crystal	functional	remark	0 K thermochemical threshold energy [eV]
the gas-phase ion-pair formation e⁻ + YBr2 → YBr⁺ + Br⁻ + e⁻	B2GP-PLYP-D3(BJ)//ωB97X-D3(BJ)	not checked against measurements	7.61
dissociative ionization of gaseous Si(CF3)Cl by electron impact to give SiCl + CF3⁺ + 2 e⁻	PBE0-D3(BJ)//ωB97X-D3(BJ)	not checked against measurements	11.82
gas-phase ion-pair formation e⁻ + AlH3(NHMe2) → AlH2(NHMe2)⁺ + H⁻ + e⁻	CCSD(T)//ωB97X-D3(BJ)	not checked against measurements	8.33
O-loss channel forming VH3⁻ in DEA to gaseous V(O)H3	PBE0-D3(BJ)//ωB97X-D3(BJ)	not checked against measurements	4.34
gas-phase ion-pair formation e⁻ + Sn(NMe2)3 → Sn(NMe2)2⁺ + NMe2⁻ + e⁻	PBE0-D3(BJ)//ωB97X-D3(BJ)	not checked against measurements	7.38
gas-phase dissociative electron attachment e⁻ + TiCl4(OMe2) → TiCl3(OMe2)⁻ + Cl	r2SCAN-D4//ωB97X-D3(BJ)	not checked against measurements	2.28
gas-phase reaction e + VBr2 → VBr + Br⁺ + 2e	PBE0-D3(BJ)//ωB97X-D3(BJ)	not checked against measurements	15.80
the gas-phase dissociative electron attachment e⁻ + BCl(NMe3) → B(NMe3) + Cl⁻	PBE0-D3(BJ)//ωB97X-D3(BJ)	not checked against measurements	1.27
gas-phase negative ion formation via e⁻ + ZrCl2(OH) → ZrCl(OH) + Cl⁻	r2SCAN-D4//ωB97X-D3(BJ)	not checked against measurements; a ground state's spin is unsure	1.80
gas-phase dissociative ionization e⁻ + MoCl2(PMe3)2 → MoCl2(PMe3)⁺ + PMe3 + 2 e⁻	ωB97M-V//ωB97X-D3(BJ)	not checked against measurements; a ground state's spin is unsure	8.39
the gas-phase dissociative ionization e⁻ + InMe(nPr) → In(nPr) + CH3⁺ + 2 e⁻	CCSD(T)//ωB97X-D3(BJ)	not checked against measurements	10.91
gas-phase dissociative electron attachment e⁻ + GeMe(OH)3 → GeMe(OH)2 + OH⁻	PBE0-D3(BJ)//ωB97X-D3(BJ)	not checked against measurements	2.82